Computed values

Si-Si bond scission (Si cluster model: SiH(SiH3)2-SiH3, etchant: 2 × HF, solvent: water) (associative mechanism, 3 additional explicit waters, preformed etchant complex at 1 mol/L) was studied in ωB97M-V/SMD//B3LYP-D4 (remark: this method missed its lab check), where its gas-phase electronic contribution to the activation free energy at 25 °C equals 161.9 kJ mol⁻¹, its continuum solvation contribution to the Gibbs energy of activation at 25 °C equals -77.8 kJ mol⁻¹, its ZPE correction to the activation free energy at 25 °C equals -1.9 kJ mol⁻¹, its thermal enthalpy contribution to the Gibbs free energy of activation at 25 °C equals 1.5 kJ mol⁻¹ and its entropy term (-TΔS) of the free energy barrier at 25 °C equals 49.2 kJ mol⁻¹.
Within ωB97M-V/SMD//B3LYP-D4, the Si(NHSiH3)F2-NHSiH3 + H3O⁺ acid hydrolysis reaction in water (Si–N cleavage, silicon nitride cluster model) (3 extra explicit H2O, [etchant] = 1 M, associative pathway) (remark: this method missed its lab check; ωB97M-V's Si-N barriers are far below those from measured etch rates) is found to have a gas-phase electronic contribution to the activation free energy at 25 °C of -49.6 kJ mol⁻¹, a continuum solvation contribution to the Gibbs energy of activation at 25 °C of 47.3 kJ mol⁻¹, a ZPE correction to the activation free energy at 25 °C of 8.3 kJ mol⁻¹, a thermal enthalpy contribution to the Gibbs free energy of activation at 25 °C of 0.3 kJ mol⁻¹ and an entropy term (-TΔS) of the free energy barrier at 25 °C of 52.8 kJ mol⁻¹.
the oxidative reaction of CH3C(O)OOH with the Si–H bond of Si(SiH3)2(OH)–H (a molecular model of silicon) in aqueous medium (stepwise oxidation mechanism, 3 additional explicit waters, etchant concentration 1 mol/L) was studied in ωB97M-V/SMD//B3LYP-D4 (remark: this method missed its lab check), where its gas-phase electronic contribution to the activation free energy at 25 °C equals 56.9 kJ mol⁻¹, its continuum solvation contribution to the Gibbs energy of activation at 25 °C equals -10.8 kJ mol⁻¹, its ZPE correction to the activation free energy at 25 °C equals -0.9 kJ mol⁻¹, its thermal enthalpy contribution to the Gibbs free energy of activation at 25 °C equals 0.7 kJ mol⁻¹ and its entropy term (-TΔS) of the free energy barrier at 25 °C equals 52.0 kJ mol⁻¹.
Within ωB97M-V/SMD//B3LYP-D4, Si–N bond cleavage in SiH3–NHSiH3 (cluster model of H-rich nitride or polysilazane) by HF with H3O⁺ in aqueous solution (associative mechanism, 3 additional explicit waters, preformed etchant complex at 1 mol/L) (remark: this method missed its lab check; ωB97M-V's Si-N barriers are far below those from measured etch rates) is found to have a gas-phase electronic contribution to the activation free energy at 25 °C of -81.7 kJ mol⁻¹, a continuum solvation contribution to the Gibbs energy of activation at 25 °C of 43.7 kJ mol⁻¹, a ZPE correction to the activation free energy at 25 °C of 13.5 kJ mol⁻¹, a thermal enthalpy contribution to the Gibbs free energy of activation at 25 °C of 2.2 kJ mol⁻¹ and an entropy term (-TΔS) of the free energy barrier at 25 °C of 46.6 kJ mol⁻¹.
hydrolytic silicon–silicon bond rupture facilitated by ethane-1,2-diamine in a Si(SiH3)F2-SiH3 cluster representing silicon in aqueous medium (3 extra explicit H2O, [etchant] = 1 M, associative pathway) was studied in ωB97M-V/SMD//B3LYP-D4 (remark: this method missed its lab check), where its gas-phase electronic contribution to the activation free energy at 25 °C equals 90.7 kJ mol⁻¹, its continuum solvation contribution to the Gibbs energy of activation at 25 °C equals -47.3 kJ mol⁻¹, its ZPE correction to the activation free energy at 25 °C equals -3.4 kJ mol⁻¹, its thermal enthalpy contribution to the Gibbs free energy of activation at 25 °C equals -1.2 kJ mol⁻¹ and its entropy term (-TΔS) of the free energy barrier at 25 °C equals 1.3 kJ mol⁻¹.
Si–Ge bond oxidation in Si(GeH3)(OH)2-GeH3 (SiGe model cluster) by aqueous HO2⁻ (stepwise oxidation mechanism, 3 additional explicit waters, etchant concentration 1 mol/L) was studied in ωB97M-V/SMD//B3LYP-D4 (remark: this method missed its lab check; ωB97M-V's barriers for Ge and SiGe are far above those from measured etch rates), where its gas-phase electronic contribution to the activation free energy at 25 °C equals 41.9 kJ mol⁻¹, its continuum solvation contribution to the Gibbs energy of activation at 25 °C equals -14.1 kJ mol⁻¹, its ZPE correction to the activation free energy at 25 °C equals 0.4 kJ mol⁻¹, its thermal enthalpy contribution to the Gibbs free energy of activation at 25 °C equals -2.6 kJ mol⁻¹ and its entropy term (-TΔS) of the free energy barrier at 25 °C equals 8.5 kJ mol⁻¹.
Within ωB97M-V/SMD//B3LYP-D4, the aqueous cleavage of the Si-O bond of Si(OH)3-OHf(OH)3 (a cluster model of a silicate of Hf) by H3PO4 (3 further explicit waters, etchant at 1 mol/L, associative path) (remark: this method missed its lab check; the metal has fewer neighbors than in many solids, so may react far more easily than its film; the metal may hold too few waters; forms with a further bridge, which can be much lower, were left out) is found to have a gas-phase electronic contribution to the activation free energy at 25 °C of 19.4 kJ mol⁻¹, a continuum solvation contribution to the Gibbs energy of activation at 25 °C of 48.1 kJ mol⁻¹, a ZPE correction to the activation free energy at 25 °C of -9.0 kJ mol⁻¹, a thermal enthalpy contribution to the Gibbs free energy of activation at 25 °C of -4.4 kJ mol⁻¹ and an entropy term (-TΔS) of the free energy barrier at 25 °C of 9.7 kJ mol⁻¹.
Si–N bond cleavage by H3PO4 together with H3O⁺ in the silicon nitride cluster model Si(OH)3-NH2 in aqueous solution (associative mechanism, 3 additional explicit waters, preformed etchant complex at 1 mol/L) was studied in ωB97M-V/SMD//B3LYP-D4 (remark: this method missed its lab check; ωB97M-V's Si-N barriers are far below those from measured etch rates), where its gas-phase electronic contribution to the activation free energy at 25 °C equals 28.8 kJ mol⁻¹, its continuum solvation contribution to the Gibbs energy of activation at 25 °C equals 12.2 kJ mol⁻¹, its ZPE correction to the activation free energy at 25 °C equals -14.4 kJ mol⁻¹, its thermal enthalpy contribution to the Gibbs free energy of activation at 25 °C equals 2.9 kJ mol⁻¹ and its entropy term (-TΔS) of the free energy barrier at 25 °C equals -6.2 kJ mol⁻¹.